[r2SCAN meta-GGA] interstitial metal atom, K, in a-SiN:H with hydrogen concentration of 20 at.%, charge +1, mean over cells' lowest sites (remark: the glass is a bond-switching model; the guest binds to a flaw of the glass in some cells): Bader charge of K = 0.83 e, total magnetisation = 0 Bohr magnetons
[r2SCAN+rVV10] single K atom on free-standing ML h-BN with an N-rich 5-7 tilt grain boundary (N-N bonds, misorientation 21.8°), where it lands from above: Bader charge of K = 0.20 e, Hirshfeld magnetic moment of K = 0.72 Bohr magnetons, total magnetisation = 1 Bohr magnetons, closest K–N distance = 3.19 Å, closest K–B distance = 3.55 Å
[r2SCAN+rVV10] one K atom on free-standing graphene with a four-atom hole (one C and its three neighbours) whose 6 rim atoms each carry one H, where it lands: Bader charge of K = 0.90 e, Hirshfeld magnetic moment of K = 0.00 Bohr magnetons, total magnetisation = 1 Bohr magnetons, closest K–C distance = 2.77 Å